Simulation summary

r2SCAN+rVV10 predicts that tetragonal Ca₃Sn₂Se₂S₃ (space group I4/mmm, #139) has a magnetization M of 0.00 μB/atom.